DFT results

1. Cs5Sr2As3 [I4/mmm, #139], under biaxial strain of -0.75% in the (100) plane: PBEsol total energy per atom referenced to zero strain 0.514 meV atom⁻¹, avg. in-plane stress (+ = tension) -0.247 GPa
2. Cu2Cr2PAs [P4mm], +1.8% shear strain between [110] and [001]: PET-OMat-S (machine-learned potential) total energy per atom referenced to zero strain 0.569 meV atom⁻¹, shear stress component 0.757 GPa
3. Al6PAs5 [Pm, #6], under biaxial strain of -4.5% in the (001) plane, other dimensions fixed: GFN1-xTB (tight binding) total energy per atom referenced to zero strain 50.66 meV atom⁻¹, avg. in-plane stress (+ = tension) -9.158 GPa
4. InSb-I, uniaxial strain ∥ [111]: -1.2%: rev-vdW-DF2 total energy per atom referenced to zero strain 0.884 meV atom⁻¹, tension-positive uniaxial stress -0.677 GPa
5. PdAuSn8 [C222, #21], under biaxial strain of -1.5% in the (001) plane: PET-MAD-S 1.6 (machine-learned potential) total energy per atom referenced to zero strain 3.169 meV atom⁻¹, avg. in-plane stress (+ = tension) -1.392 GPa
6. NaCl-type BaS, +2% strain along the [110] axis, no transverse cell relaxation: PET-OMAD-S (machine-learned potential) total energy per atom referenced to zero strain 2.921 meV atom⁻¹, tension-positive uniaxial stress 1.437 GPa
7. calcite-type CdCO3, under biaxial strain of +0.75% in the (10-10) plane: PBE total energy per atom referenced to zero strain 0.374 meV atom⁻¹, avg. in-plane stress (+ = tension) 0.892 GPa
8. Zn6S5Se [P-4m2, #115], uniaxial strain ∥ [110]: +4.5%: Stillinger-Weber (force field) total energy per atom referenced to zero strain 7.618 meV atom⁻¹, tension-positive uniaxial stress 2.747 GPa
9. SnGeO4 [Cmmm, #65], under biaxial strain of -1% in the (001) plane: PBEsol+D3(BJ) total energy per atom referenced to zero strain 2.153 meV atom⁻¹, avg. in-plane stress (+ = tension) -3.212 GPa
10. GeSi3O8 [C2], +1% biaxial strain in the (001) plane: SevenNet-l3i5 (machine-learned potential) total energy per atom referenced to zero strain 0.506 meV atom⁻¹, avg. in-plane stress (+ = tension) 0.548 GPa
11. Nb5C2N3 [Immm], -1.2% biaxial strain in the (001) plane: PET-OMAD-S (machine-learned potential) total energy per atom referenced to zero strain 5.355 meV atom⁻¹, avg. in-plane stress (+ = tension) -6.766 GPa
12. InGaSSe [P-6m2], -1.5% biaxial strain in the (0001) plane: PBE+D3(BJ) total energy per atom referenced to zero strain 3.539 meV atom⁻¹, avg. in-plane stress (+ = tension) -1.532 GPa
13. cubic BaZrO3 [Pm-3m, #221], under biaxial strain of +2.4% in the (110) plane, other dimensions fixed: PW91 total energy per atom referenced to zero strain 18.00 meV atom⁻¹, avg. in-plane stress (+ = tension) 7.726 GPa
14. eta2-AlCu, under biaxial strain of -1.2% in the (001) plane: PET-OMat-S (machine-learned potential) total energy per atom referenced to zero strain 2.684 meV atom⁻¹, avg. in-plane stress (+ = tension) -2.605 GPa
15. W4MoN5 [P-6m2], +1.6% biaxial strain in the (0001) plane, other dimensions held: PET-MAD-S 1.6 (machine-learned potential) total energy per atom referenced to zero strain 11.08 meV atom⁻¹, avg. in-plane stress (+ = tension) 10.51 GPa
16. alpha-Pt2Si, +3.6% strain along the [100] axis, no transverse cell relaxation: CHGNet 0.3.0 (machine-learned potential) (remark: doubtful) total energy per atom referenced to zero strain 13.19 meV atom⁻¹, tension-positive uniaxial stress 7.266 GPa